Calculated properties

rock-salt HfC in Fm-3m
functional: r²SCAN
theoretical E_gap: 0.00 eV

Al2S3(100) surface in C2/m, 22.3 Å thick film
functional: r²SCAN
EA: 4.33 eV

La4AgZn3 in P4/mmm, Mg replacing Ag, site fraction 1/4
functional: GGA-PBEsol
substitution energy: 0.34 eV

Fe2Zn2OTe3 in P222_1, neutral missing O atom, simulation box of 32 atoms
functional: BEEF-vdW
N(E) within ~0.4 eV of E_F: 0.694 states/eV per atom
M_tot per cell: 0.012 μ_B
maximum local spin moment: 2.602 μ_B